Computed values

AgF4Rb3 (#71) was studied in PBEsol, where its mean high-frequency relative permittivity equals 2.454 and its long-wavelength index of refraction (isotropic average) equals 1.567.

Within PBEsol, Cd2S3Se2Zn3 (#44) (remark: doubtful) is found to have a mean high-frequency relative permittivity of 6.823 and a long-wavelength index of refraction (isotropic average) of 2.612.

AgCa2IO6 (#146) was studied in LDA, where its mean high-frequency relative permittivity equals 3.949 and its long-wavelength index of refraction (isotropic average) equals 1.987.

PRbZn (#194) was studied in PBEsol (remark: doubtful), where its mean high-frequency relative permittivity equals 8.105 and its long-wavelength index of refraction (isotropic average) equals 2.847.